First-principles data

r²SCAN+D3(BJ)-ATM run on Cs2CdS2 (Ibam), -1.6% biaxial strain in the (010) plane finished: calculated Eg^dir = 2.986 eV
GGA-PBEsol run on hexagonal-diamond Ge (P63/mmc), +4.5% shear strain between [0001] and [11-20] finished: lowest zone-center optical phonon frequency (negative if imaginary) = 49.75 1/cm
AM05 run on Mo2HfTaP4 (Amm2), on the lattice of TaNbMo2P4 finished: DOS within ~0.2 eV of EF = 0.288 states/eV per atom
GGA-PBEsol run on Ga3B4P7 (I-4m2), -3% biaxial strain in the (100) plane, other dimensions held (remark: without LO-TO splitting) finished: highest phonon wavenumber at q = 0 (without LO–TO splitting) = 739 1/cm
GGA-PBEsol run on Ga3RuSc3Ge2 (P-62m) (remark: without LO-TO splitting) finished: highest phonon wavenumber at q = 0 (without LO–TO splitting) = 260 1/cm
r²SCAN run on ULi3O4 (I4/mmm), +1% uniaxial strain along [100] finished: cell volume per atom = 10 Å³/atom
r²SCAN run on BaAu2Sb2 (P21/m) finished: calculated electronic band gap = 0.0 eV
GGA-PBEsol run on CO2 (C2), -1% biaxial strain in the (001) plane finished: total energy per atom referenced to zero strain = 1.671 meV per atom, mean biaxial stress (tension positive) = -2.945 GPa
MACE-MPA-0 (machine-learned potential) run on LuLa2O3 (P-3m1) finished: Voigt–Reuss–Hill shear modulus = 59.58 GPa, Young's modulus E in the Hill approximation = 154.7 GPa, C11 = 236.4 GPa, C12 = 101.8 GPa, C13 = 91.32 GPa, C33 = 146.9 GPa
PET-OMAD-S+D3(BJ) (machine-learned potential) run on ZnRbSbCl6 (P312) finished: cell volume per atom = 29 Å³/atom
HSE run on Ti2Hf2P (P-3m1) finished: calculated electronic band gap = 0.0 eV
MACE-MPA-0+D3(BJ) (machine-learned potential) run on Ga5InAs6 (P3m1) finished: cell volume per atom = 24 Å³/atom
r²SCAN run on Cu4AgIn (C2/m), on the lattice of Au4AgIn (remark: without LO-TO splitting) finished: highest phonon wavenumber at q = 0 (without LO–TO splitting) = 129 1/cm
GGA-PBEsol run on Cd3Mg2Se2Te3 (R3m) (remark: without LO-TO splitting) finished: highest phonon wavenumber at q = 0 (without LO–TO splitting) = 302 1/cm
optB88-vdW run on Al3Hg3S3IBr2 (P31m) finished: electron effective mass = 0.26 m_e
vdW-DF2 run on ZnRh2Mo (P4/mmm) finished: compression modulus = 161 GPa